{"formula": "bare TiN(100)", "case": "reaction C2H5S* → C2H4 + SH* at a full inhibitor layer of diethyl disulfide (bound by Et2S2 → 2 C2H5S*; 2.8 per nm²), 1.78 nm² cell", "xc": "transition-state theory on r2SCAN+rVV10", "remark": "this method missed its lab check on layers' densities and losses; with estimated vibrations", "Arrhenius activation energy of desorption of the gaseous product (250 °C) [eV]": 0.39, "log10 of the prefactor of desorption of the gaseous product in s⁻¹ (250 °C)": 14.7, "log10 of the rate constant of desorption of the gaseous product in s⁻¹ (250 °C)": 10.9}
{"formula": "methylated amorphous SiO2 (a model of SiOCH), with 2.8 Si-CH3 and 1.4 OH per nm², carrying the product of Mo(CO)6 → Mo(CO)5* + CO", "case": "reaction Mo(CO)5* + H2 → Mo(CO)4(H2)* + CO, A = 1.45 nm² per cell", "xc": "ωB97M-V//r2SCAN+rVV10", "remark": "not checked against measurements; one patch of a glass that a learned potential made; the slab may have a lower form", "reaction energy (from the separated reactants to the adsorbed products) [eV]": 0.71, "reaction energy (from the separated reactants to the separated products) [eV]": 0.92, "desorption energy of the gaseous product [eV]": 0.21}
{"formula": "amorphous HfO2 with 6.7 OH/nm²", "case": "reaction [C2H5O]* + Hf(MeCp)2Me(OMe) → Me* + [C2H5O]Hf(MeCp)2(OMe) (Hf(MeCp)2Me(OMe) = methoxo(methyl)bis(methylcyclopentadienyl)hafnium) at a full inhibitor layer of ethanol (bound by EtOH + OH* → C2H5O* + H2O; 5.9 per nm²), less one molecule per cell,, A = 1.19 nm² per cell", "xc": "ωB97M-V//r2SCAN+rVV10", "remark": "not checked against measurements; from a constrained structure, not a true saddle; one patch of a glass that a learned potential made", "transition-state energy (relative to the separated reactants) [eV]": 1.58, "activation barrier (from the adsorbed state) [eV]": 2.69}
{"formula": "clean W(110) surface", "case": "reaction [C6H5O3P]H* + HfCl4 → [C6H5O3P]HfCl3* + HCl at a full inhibitor layer of phenylphosphonic acid (bound by PhPO3H2 → PC6H6O3* + ½ H2; 2.0 per nm²), A = 1.48 nm² per cell", "xc": "rev-vdW-DF2//r2SCAN+rVV10", "remark": "not checked against measurements", "transition-state energy (relative to the separated reactants) [eV]": -0.51, "activation barrier (from the adsorbed state) [eV]": 0.64, "reaction energy (from the separated reactants to the adsorbed products) [eV]": -0.59, "reaction energy (from the separated reactants to the separated products) [eV]": -0.19}